First-principles data

* triclinic C8H7ClO2Ru (P-1), (001) biaxial strain, ε = +3%: HSE06+D3(BJ) CBM effective mass 2.81 mₑ
* monoclinic tetrabromomethane, at 4 GPa: LDA CBM effective mass 1.68 mₑ
* rock-salt CaO (Fm-3m), -3.6% biaxial strain in the (110) plane, other dimensions held: GLLB-SC CBM effective mass 0.61 mₑ [experimental value: unstrained CaO (phase not stated): electron mass = 0.68 m_e (700 to 800 K, polaron, Hall mobility)]
* monoclinic tetraphosphorus nonasulfide (P4S9) (P21/c), uniaxial strain ∥ [100]: +2%, transverse dimensions constant: r2SCAN+D3(BJ) (remark: doubtful) CBM effective mass 1.70 mₑ
* cubic SrCaY4O8 (F-43m): PBEsol CBM effective mass 0.44 mₑ
* monoclinic ordered In0.6Ga0.4P (C2): PBEsol CBM effective mass 0.07 mₑ
* monoclinic BaIn2O4 (P21/m), (100) biaxial strain, ε = -1.6%: r2SCAN CBM effective mass 0.34 mₑ
* wurtzite zinc monoselenide (P63mc), -2.25% strain applied along the [1-100] axis: PBEsol CBM effective mass 0.10 mₑ [experimental value: unstrained ZnSe (zincblende, F-43m): electron mass = 0.145 m_e (300 K)]
* Li4Ba2SrCaP4 (C2/m), -1.5% uniaxial strain along [100]: PBEsol (remark: doubtful) CBM effective mass 0.43 mₑ
* tetragonal RbKCu2C4 (P-4m2), at 2 GPa: r2SCAN CBM effective mass 0.36 mₑ
* rhombohedral ordered Hg0.2Zn0.8Te (R3m), uniaxial strain ∥ [0001]: +2%, transverse dimensions constant: WC CBM effective mass 0.05 mₑ
* BaCaMo2O8 (I-4): SCAN (remark: doubtful) CBM effective mass 2.39 mₑ